DFT results

Calculations on a Si(i) center in zinc-blende AlP [F-43m, No. 216] (q = +2) with DFT-HSE06 (remark: its small supercell probably lowers the symmetry) yield a d(Si–Al) to the closest Al atom of 2.58 angstrom, a distance from Si to each of its 2nd to 4th closest Al neighbours of 2.59 angstrom, a d(Si–P) for the 3 closest P atoms of 2.68 angstrom and an interatomic distance r between Si and its 4th–6th closest P atoms of 2.73 angstrom.